Simulation summary

When Ba3HgTa2O9 (#164) is calculated with r²SCANh, the computed smallest direct gap is 4.74 eV, the computed energy gap including spin-orbit interaction is 4.38 eV, the mass density is 8.39 g cm⁻³ and the decomposition energy ΔE_d (compound minus competing phases) is 19 meV/atom.
When K2AgVSe4 (#70) is calculated with PBE, the net magnetic moment μ is 0.00 μB/atom.